DFT results

We ran rev-vdW-DF2 on an ordered monolayer of the aminosilane C8H21NSi (O-H* + R-SiMe2(NMe2) → O-SiMe2R* + HNMe2, R = butyl) on hydroxylated wurtzite ZnO(0001), with 5.6 bridging OH per nm² (remark: not checked against measurements; the polar slab has an unscreened field; a small difference, which magnifies errors) and found that its reaction energy ΔEr per molecule inserted into the monolayer (from 2.22 to 2.77 molecules/nm², negative if downhill) is -1.3 eV. When the etch step *In + *AsH2 + HBr(g) → *In-Br + AsH3(g) (HBr turning AsH2 into AsH3; once the site has reacted with 2 HBr) on clean InAs(110) (1.57 nm² cell) is calculated with rev-vdW-DF2//r2SCAN+rVV10 (remark: not checked against measurements; a higher saddle may lie on the way; a lower path may exist; includes a rearrangement after desorption; the saddle covers only a later part of the step), the largest forward energy span between any two states of the reaction profile, including desorption is 0.49 eV. We ran HSE06 ΔSCF on r2SCAN geometries on an O atom (of a hydroxyl; neighbours Zn at 2.02 Å (which has 4 O), Zn at 2.08 Å (4 O), In at 2.46 Å (5 O); H at 0.989 Å; 0.99 Å from the defect) at interstitial H (charge +1; as a hydroxyl; nearest metals Zn at 2.2 Å, Zn at 2.4 Å, Ga at 2.4 Å, In at 2.7 Å and Zn at 2.8 Å) in amorphous In-Ga-Zn oxide (In:Ga:Zn = 1:3:6) (remark: a learned potential made the glass; without the cell's charged background, about 0.2 eV higher per unit of positive charge) and found that its O 1s core-level shift (CLS) from the mean O binding energy in the pristine film is 1.39 eV. When a Ga atom (with a share of the trapped electrons; neighbours O at 1.91, 1.93 and 1.98 Å; nearest metal Zn at 2.46 Å; 1.99 Å from the defect) at an O vacancy holding one H (charge -1; as H on metal; the missing O was bonded to 1 In, 2 Ga and 1 Zn; nearest metals Zn at 1.6 Å, Ga at 2.0 Å, Ga at 2.1 Å, In at 2.5 Å and Ga at 2.9 Å) in amorphous In-Ga-Zn oxide (In:Ga:Zn = 2:3:1) is calculated with r2SCAN (remark: not checked against measurements; a learned potential made the glass; it may ionize in a larger cell; metals trap two of the electrons, and in HSE06 such forms are almost never as stable as charge +1; without the cell's charged background, about 0.2 eV higher per unit of positive charge; with the core hole its sign may differ), the initial-state Ga 1s binding energy relative to the average for gallium in the defect-free film is -0.25 eV and the Ga 1s binding energy shift without final-state effects, relative to the same atom in the absence of the defect is -0.29 eV. When Al on B's site next to N on B's site in h-BN (P63/mmc) (at the measured lattice, charge +1, spin 1/2, about C1 symmetry) is calculated with DD-PBE0 on HSE06 geometries, the total spin population on the Al atoms is 0.01 electrons, the total spin population on the B atoms is 0.09 electrons and the total spin population on the N atoms is 0.90 electrons. When Hf diffusion along the coincidence interface of Cu(111) with Si-terminated 3C-SiC(111) (matched at 13:9 surface cells, rotated by 13.9°, SiC strained by -1.4% and -1.4%) is calculated with r2SCAN (remark: this method missed its lab check; an idealized interface), the relative stability of substitutional Hf (energy above the lowest-energy Hf state there) is 0.00 eV and the energy of the Hf_Cu–v_Cu pair above the most favourable Hf configuration there is 0.69 eV. When the reaction N(surface) + 1/2 O2(g) → O(surface) + 1/2 N2(g) on initially clean NbN(100) with 7.7 nm⁻² N exchanged for O (0.78 nm² cell) is calculated with r2SCAN+rVV10 (remark: not checked against measurements; a rebuilt layer, which a real surface needn't reach), the average reaction energy from zero to this coverage is -1.96 eV. When the reaction O-Fe(iPr-amd)* + H2O + H2O → O-Fe(OH)* + HiPr-amd + H2O (co-reactant's ligand exchange; following O-H* + Fe(iPr-amd)2 → O-Fe(iPr-amd)* + HiPr-amd; the grafted Fe is bonded to one O and one OH of the surface; iPr-amd = N,N'-diisopropylacetamidinato) on hydroxylated α-cristobalite SiO2(101) with 4.9 single silanols per nm² (1.63 nm² cell) is calculated with r2SCAN+rVV10, the R(H-O) in the transition-state geometry, new bond is 1.28 angstrom, the R(H-N) in the transition-state geometry, new bond is 1.24 angstrom, the R(Fe-O) in the transition-state geometry, new bond is 1.99 angstrom, the R(O-H) in the transition-state geometry, shorter of the two bonds broken is 1.15 angstrom, the TS bond length of the longer of the two O–H bonds that are cleaved is 1.26 angstrom and the R(Fe-N) in the transition-state geometry, shorter of the two bonds broken is 2.05 angstrom. We ran PBEsol on ZrN (Fm-3m) (under a constant hydrostatic pressure of 8 GPa, in tension along [111], other stresses relaxed, stress and strain counted from the hydrostatic state) (remark: past the first instability in r2SCAN) and found that its true stress in tension at 22.5% strain is 72.8 GPa, its true stress in tension at 25% strain is 79.2 GPa, its true stress in tension at 27.5% strain is 84.9 GPa, its true stress in tension at 30% strain is 90.0 GPa, its true stress in tension at 32.5% strain is 94.6 GPa and its true stress in tension at 35% strain is 98.4 GPa. When the V_Y–Zr_Y pair in cubic Y2O3 (Ia-3, cubic) (in its lowest form at each charge) is calculated with DD-r2SCAN (remark: not checked against measurements), the algebraically smallest eigenvalue of Pij, the elastic dipole tensor, in the -2 charge state with EF at the valence-band edge (positive if the crystal expands) is -2.4 eV, the intermediate principal value of the elastic dipole tensor (positive = expansive) for charge state -2, Fermi level at the VBM is 1.4 eV and the highest principal component of the elastic dipole tensor, P_max (charge state -2, Fermi level at the valence band maximum, positive for expansion of the host) is 10.6 eV. When an O atom (bonded to 1 In, 2 Ga and 1 Zn at 1.89 to 2.16 Å) in amorphous In-Ga-Zn oxide (In:Ga:Zn = 1:2:1) (defect-free, quenched sample 6) is calculated with HSE06 on r2SCAN geometries (remark: such values missed their lab check; a learned potential made the glass), the ¹⁷O C_Q is -2.82 MHz. We ran transition-state theory on PBE0-D3(BJ) on the gas-phase reaction Al(iPr-amd)3 + H2O → Al(OH)(iPr-amd)2 + HiPr-amd (iPr-amd: N,N'-diisopropylacetamidinato) (remark: not checked against measurements; the barrier from the reactants' complex may be much higher) and found that its log10 of the rate per molecule in s⁻¹ at a co-reactant partial pressure of 100 Pa and 300 °C is -2.2 and its log10 of the rate per molecule in s⁻¹ at a co-reactant partial pressure of 100 Pa and 400 °C is -1.6.